Simulation summary

| Crystal | Symmetry | Method | Formation energy [eV/atom] |
|---|---|---|---|
| BaS2 | I4/mcm | rMS-RPBEl | -1.40 |
| Sr2Mg2SiGe | Pmc21 | HSE06 hybrid DFT | -0.51 |